{"formula": "Sm2SiO4Se", "sg": "Pbcm", "xc": "r2SCAN", "atomic volume [Å3/atom]": 14.8}